[rev-vdW-DF2] BOC(CF3)(CHC(CF3)(O)) on Ru(0001): d_max(C-F) within the adsorbate = 1.38 Å